crystal  case  functional  remark  result
interstitial F at the (211) twin boundary in C11b WSi2  most stable site, one solute atom per 0.85 nm²  r2SCAN  -  distance from the F solute to the nearest Si atom 1.69 angstrom; distance from the F solute to the nearest W atom 2.14 angstrom; F solute charge from Bader analysis -0.94 e; Voronoi cell volume of the F solute 12.0 Å^3
(112)[1-10] symmetric tilt GB of C11b MoSi2 with an interstitial F solute  lowest-energy site, one solute atom per 0.82 nm²  r2SCAN  -  distance from the F solute to the nearest Si atom 1.74 angstrom; distance from the F solute to the nearest Mo atom 2.13 angstrom; F solute charge from Bader analysis -0.92 e; Voronoi cell volume of the F solute 14.0 Å^3
interstitial fluorine at the (113)[1-10] Σ11 symmetric tilt grain boundary of fluorite NiSi2  lowest-energy site, one solute atom per 0.72 nm²  r2SCAN  -  distance from the F solute to the nearest Si atom 1.65 angstrom; F solute charge from Bader analysis -0.93 e; Voronoi cell volume of the F solute 15.0 Å^3
F at the coincidence interface of Cu(111) with β-Si3N4(0001)  most stable site, one solute atom per 0.50 nm², matched at 9:1 surface cells, rotated by 0°, Si3N4 strained by -0.3% and -0.3%  r2SCAN  an idealized interface, with no sites tried inside the Si3N4  distance from the F solute to the nearest Si atom 1.62 angstrom; distance from the F solute to the nearest Cu atom 2.15 angstrom; F solute charge from Bader analysis -0.90 e; Voronoi cell volume of the F solute 14.4 Å^3
interstitial F at the coincidence interface of tetragonal MoSi2(110) with β-Si3N4(0001)  most favorable segregation site, 1 solute per 0.53 nm², supercell with 3:1 surface cells, rotation angle 29.9°, in-plane strains in Si3N4 of 3.1% and 2.8%  r2SCAN  an idealized interface, with no sites tried inside the Si3N4  distance from the F solute to the nearest Si atom 1.65 angstrom; distance from the F solute to the nearest Mo atom 2.01 angstrom; F solute charge from Bader analysis -0.88 e; Voronoi cell volume of the F solute 12.5 Å^3
interstitial F at the Σ9 (221)[1-10] symmetric tilt grain boundary in fluorite CoSi2  lowest-energy site, one solute atom per 1.27 nm²  r2SCAN  -  distance from the F solute to the nearest Si atom 1.73 angstrom; distance from the F solute to the nearest Co atom 2.39 angstrom; F solute charge from Bader analysis -0.92 e; Voronoi cell volume of the F solute 12.4 Å^3